Simulation summary

HISS run on substitutional N at the O site in a-InGaZnO with In:Ga:Zn = 2:1:1, O site with d(O–Ga) = 1.87 Å and d(O–In) = 2.05, 2.14 Å in the defect-free cell (remark: a learned potential made the glass; not checked against measurements, and a related check on crystals missed; a single hole may be bound too weakly; one site in one model) finished: defect correlation energy U_eff = 1.39 eV
r2SCAN meta-GGA run on an N vacancy near the interface of Si3N4 on the polar faces of GaN, 1.2 Å into the amorphous Si3N4 from interface 1, the Ga face, (0001), of GaN against Si3N4, at a site bonded to 1 Ga + 2 Si (remark: one site in one model; the same calculation in HSE06 missed its lab check) finished: effective correlation energy U_eff at charge state +2 = -0.51 eV, effective correlation energy U_eff at charge state +1 = 2.14 eV, effective correlation energy U_eff at charge state 0 = 0.18 eV
HSE06 hybrid DFT run on one Si atom replacing C in the vicinity of the SiO₂/4H-SiC(112̄0) interface, distance to interface 2: 3.7 Å, within 4H-SiC, site coordination: 4 Si (remark: one site in one model; includes a wider rearrangement of the stack; not converged with the cell's size; its depth differs with its charge; this method missed its lab check) finished: effective correlation energy U_eff at charge state +3 = 0.05 eV, effective correlation energy U_eff at charge state +2 = 1.26 eV, effective correlation energy U_eff at charge state +1 = -1.06 eV
HSE06 (relaxed in HSE06) run on O_i defect in amorphous In-Ga-Zn oxide, cation ratio In:Ga:Zn = 2:3:1, at the position where it settles into a peroxide moiety at charge 0, one O bridging Ga atoms at 1.93 and 1.96 Å, the other bridging Ga atoms at 2.00 and 2.07 Å (remark: a learned potential made the glass; not checked against measurements, and a related check on crystals missed; one site in one model; includes a lasting rearrangement of the glass) finished: defect correlation energy U_eff = -1.11 eV
HISS run on interstitial O in amorphous In-Ga-Zn oxide (In:Ga:Zn = 1:4:1), at a site where it rests at charge 0 as a peroxide ion, with O bonded to Ga at 1.91 Å, Zn at 1.94 Å, and O bonded to Ga at 1.86 Å, In at 2.26 Å (remark: a learned potential made the glass; not checked against measurements, and a related check on crystals missed; a single hole may be bound too weakly; one site in one model; includes a lasting rearrangement of the glass) finished: defect correlation energy U_eff = -1.38 eV
r2SCAN meta-GGA run on nitrogen-on-oxygen substitutional defect in InGaZnO₄ (amorphous, low density, 5.24 g/cm³), O site with d(O–Ga) = 1.83 Å, d(O–Zn) = 1.98 Å, d(O–In) = 2.05 Å in the defect-free cell (remark: a learned potential made the glass; not checked against measurements, and a related check on crystals missed; a single hole may be bound too weakly; one site in one model; the holes would rather be in the valence band) finished: defect correlation energy U_eff = 1.09 eV
r2SCAN meta-GGA run on O_i defect in amorphous In-Ga-Zn oxide, cation ratio In:Ga:Zn = 10:1:1, O_a–O_b peroxo species when q = 0, r(O_a–In) = 2.29, 2.37 Å, r(O_b–Zn) = 2.07 Å, r(O_b–In) = 2.18, 2.30 Å (remark: a learned potential made the glass; not checked against measurements, and a related check on crystals missed; a single hole may be bound too weakly; one site in one model) finished: defect correlation energy U_eff = 0.22 eV
HISS run on self-trapped holes (peroxide, charge state +2) in amorphous Ga-Zn-O (Ga:Zn = 1:1), in a few-Å radius around an O site at the VB edge, original nearest neighbors Zn 1.90 Å, Zn 1.91 Å, Zn 1.93 Å (remark: a learned potential made the glass; not checked against measurements, and a related check on crystals missed; a single hole may be bound too weakly; one site in one model) finished: defect correlation energy U_eff = -0.62 eV
HISS run on O vacancy near the amorphous Al₂O₃/amorphous InGaZnO₄ interface, 5.1 Å deep in the a-InGaZnO₄ layer measured from interface 1, bonded to 2 Ga and 2 Zn (remark: one site in one model; includes a wider rearrangement of the stack; not converged with the cell's size; a lower structure may be missing; the same calculation in HSE06 missed its lab check) finished: effective correlation energy U_eff at charge state +1 = -1.89 eV
DD-PBE0 run on N on O's site in amorphous In-Ga-Zn oxide (In:Ga:Zn = 2:2:1), at an O site originally bonded to Ga at 1.83 Å, Ga at 1.87 Å, In at 2.19 Å (remark: a learned potential made the glass; not checked against measurements, and a related check on crystals missed; a single hole may be bound too weakly; one site in one model) finished: defect correlation energy U_eff = 0.22 eV
HISS run on substitutional N at the O site in a-InGaZnO with In:Ga:Zn = 5:1:6, on the site of a host O formerly bound to In (1.99 Å), In (2.19 Å), In (2.20 Å) and In (2.24 Å) (remark: a learned potential made the glass; not checked against measurements, and a related check on crystals missed; a single hole may be bound too weakly; one site in one model) finished: defect correlation energy U_eff = -0.89 eV
HSE06 hybrid DFT run on amorphous indium gallium oxide (In:Ga = 1:1 in atomic ratio) with interstitial oxygen, where, in charge state 0, a peroxide bond joins an O lying 2.00 Å from Ga and 2.16 Å from In to an O lying 2.22, 2.34 and 2.53 Å from three In atoms (remark: a learned potential made the glass; not checked against measurements, and a related check on crystals missed; a single hole may be bound too weakly; one site in one model) finished: defect correlation energy U_eff = -0.86 eV